Formula, Case, Functional, Remark, ²⁷Al isotropic hyperfine coupling constant [MHz], Axial part b of the aluminum-27 hyperfine interaction (A∥ = A_iso + 2b) [MHz]
alpha-Al₂O₃, "niobium substitutional on aluminum, charge 0, spin 1, about C3 symmetry, nucleus: Al with 6 O at 1.84 to 1.97 Å, 2.86 Å from the atom with the most spin, mean of 3 alike", PBEsol on HSE06 geometries, the isotropic part lacks core polarization, 2.85, 0.73
AlN, "hafnium substitutional on aluminum paired with a zirconium substitutional on aluminum, charge -1, spin 1/2, about Cs symmetry, nucleus: Al with 4 N at 1.88 to 1.90 Å, 5.41 Å from the atom with the most spin, mean of 2 alike", DD-PBE0 on HSE06 geometries, the isotropic part lacks core polarization, 8.01, 0.49